Computed values

α-tin monosulfide, neutral hydrogen interstitial, 32-atom cell by rVV10 => calculated widest gap near the Fermi level 0.872 eV, calculated gap between filled and empty levels 0.000 eV [measured: undoped SnS (Pnma): band gap 1.1 eV]
monoclinic SnGe<sub>3</sub>Se<sub>3</sub>Te in Pm by HSE06@PBE => calculated widest gap near the Fermi level 0.674 eV, calculated gap between filled and empty levels 0.674 eV